First-principles data

1. TiNiCo4 (F-43m), on the lattice of TiIrCo4: PBEsol (remark: doubtful) lowest zone-centre optic mode frequency (negative when imaginary) 60.91 cm^-1
2. HfTiO4 (P-421m): r²SCAN lowest zone-centre optic mode frequency (negative when imaginary) 57.15 cm^-1
3. HfTiIn (P4/nmm, #129), lattice fixed to that of HfZrIn: PET-OMat-S (machine-learned potential) lowest zone-centre optic mode frequency (negative when imaginary) 71.76 cm^-1
4. Al5P3As2 (C2, #5): GFN1-xTB (tight binding) lowest zone-centre optic mode frequency (negative when imaginary) 103.1 cm^-1
5. MgAg2SiSe4 (I-42m), -1.5% uniaxial strain along [001]: r²SCAN lowest zone-centre optic mode frequency (negative when imaginary) 37.94 cm^-1
6. Co2GaGe (Fm-3m, #225), (001)-plane biaxial strain: +3%: MACE-MPA-0 (machine-learned potential) lowest zone-centre optic mode frequency (negative when imaginary) 127.5 cm^-1
7. RbCdIrH6 (F-43m, #216): BLYP+D3(BJ)+SOC lowest zone-centre optic mode frequency (negative when imaginary) -31.76 cm^-1
8. ReRuRhGe (F-43m, #216): r²SCAN lowest zone-centre optic mode frequency (negative when imaginary) -158.0 cm^-1